Calculated properties

DFT-r2SCAN run on K2Pd3S4 (space group No. 70), at 300 K finished: κ_ph ∥ a = 1.8 W/m·K, b-direction phonon thermal conductivity k_ph = 1.9 W/m·K, κ_L,c = 0.33 W/m·K
r2SCAN+rVV10 run on GeKS4Y (space group No. 4), at 600 K finished: κ_L = 0.69 W/m·K, monoisotopic lattice thermal conductivity = 0.69 W/m·K, lattice thermal conductivity κ_L for 100 nm grains = 0.63 W/m·K, thermal diffusivity due to phonons = 0.42 mm²/s, constant-volume heat capacity = 1.63 MJ/(m³ K), anharmonic linewidth/frequency (heat-capacity-weighted, %) = 6.5